SiO<sub>2</sub> (P3<sub>1</sub>21), α-quartz-type, [10-10] compressive loading, uniaxial stress conditions
functional: r2SCAN
d(Si–O) of the most stretched bond at compressive strain ε<sub>c</sub> = 22%: 1.626 Å
d(Si–O) of the most stretched bond at compressive strain ε<sub>c</sub> = 23%: 1.629 Å
d(Si–O) of the most stretched bond at compressive strain ε<sub>c</sub> = 24%: 1.633 Å